With r2SCAN+U, we obtain for BaZnCo2F8 [P-1] an average spin moment per Co atom including induced moments of 3 Bohr magnetons. Calculations on K2NaNiF6 [I4/mmm] with r2SCAN+U yield an average spin moment per Ni atom including induced moments of 1 Bohr magnetons. Calculations on V3CoRh2 [Cmmm] with DFT (r2SCAN) yield an average spin moment per Co atom including induced moments of 0.97 Bohr magnetons. Calculations on rock salt manganese(II) oxide with DFT (r2SCAN) yield an average spin moment per Mn atom including induced moments of 4.89 Bohr magnetons.